Compound, Case, Method, Remark, Result
Cl-Si(100)(2×1) with one Si-Cl bond on each dimer atom, "one impact of a neutral 75 eV Ar atom, incident along the normal, on a line that passes 1.91 Å from Si 1.2 Å below the top and 0.14 Å from Si 2.5 Å below the top, slab at 0 K", RPBE molecular dynamics, "not checked against measurements; one trajectory, not a mean", maximum depth d_max of Ar below the topmost host atom (negative above it) 4.05 Å; peak slab-atom recoil energy 60.81 eV
"bare α-quartz SiO2(0001), closed by siloxane bridges", "one impact of a neutral 25 eV Ar atom, incident along the normal, on a line that passes 1.66 Å from O at the top and 1.59 Å from O 0.2 Å below the top, slab at 0 K", r²SCAN molecular dynamics, "one trajectory, not a mean", maximum depth d_max of Ar below the topmost host atom (negative above it) 4.35 Å; shortest distance reached between the projectile and any oxygen atom 1.90 Å; shortest distance reached between the projectile and any silicon atom 2.28 Å; energy of the most energetic Si recoil in the target 1.11 eV; energy of the most energetic O recoil in the target 3.05 eV
pristine (100) facet of TiN, "one impact of a neutral 25 eV Ar atom, incident along the normal, aimed at a point 0.1 Å from the middle of the widest gap between the top atoms, on a line that passes 1.40 Å from N at the top and 1.58 Å from N at the top, slab at 0 K", r²SCAN molecular dynamics, "one trajectory, not a mean", maximum depth d_max of Ar below the topmost host atom (negative above it) -0.45 Å; shortest distance reached between the projectile and any nitrogen atom 1.93 Å; shortest distance reached between the projectile and any titanium atom 1.81 Å; energy of the most energetic Ti recoil in the target 4.01 eV; energy of the most energetic N recoil in the target 2.30 eV